Calculated properties

r²SCAN gives hydrogen interstitial in melt-quenched amorphous InGaZnO4 (270 K/ps) (168-atom sample no. 6) (remark: a learned potential made the glass; not checked against measurements; the RPA puts such levels lower in energy) a depth of the (+1/-1) level below the conduction band edge with each charge state at its most stable site and only the hydride counted at -1 of -1.13 eV and an E_c − E(+1/-1), lowest-energy site for each charge state of -0.62 eV.
DD-PBE0 predicts that N on O's site in amorphous In-Ga-Zn oxide (In:Ga:Zn = 2:2:1) (at an O site originally bonded to Ga at 1.85 Å, Ga at 1.86 Å, In at 2.25 Å) (remark: a learned potential made the glass; not checked against measurements, and a related check on crystals missed; a single hole may be bound too weakly; one site in one model) has a (+1/0) thermodynamic transition level below the conduction band edge of 1.61 eV, a (0/-1) thermodynamic transition level below the conduction band edge of 0.96 eV, a (+1/0) thermodynamic transition level above the valence band edge of 1.81 eV and a (0/-1) thermodynamic transition level above the valence band edge of 2.46 eV.